DFT results

Within LAK on r²SCAN geometries, an O atom (neighbours Ga at 1.84 Å (which has 4 O), Ga at 1.88 Å (3 O), Ga at 1.94 Å (4 O); 2.72 Å from the defect) at an O vacancy (charge +1; the missing O was bonded to 2 In and 1 Ga; nearest metals Ga at 1.8 Å, In at 2.3 Å, In at 2.6 Å, Zn at 2.7 Å and Ga at 3.1 Å) in underdense amorphous InGaZnO4 of density 4.75 g/cm³ (remark: a learned potential made the glass; this form is never the stable one in HSE06) is found to have a site-projected s spin magnetisation (PAW sphere) of 0.007 electrons and a p-projected spin density integrated over the atomic PAW sphere of 0.057 electrons.